First-principles data

When Mo(NH2)(PF3) on β-Mo2N(001) with both Mo and N atoms in the terminating layer is calculated with rev-vdW-DF2 (remark: some starts fell apart, so it may be short-lived), the longest intra-adsorbate F-P bond length is 1.71 angstrom, the r(Mo–N) within the adsorbate is 2.13 angstrom and the r(N–H) within the adsorbate is 1.02 angstrom.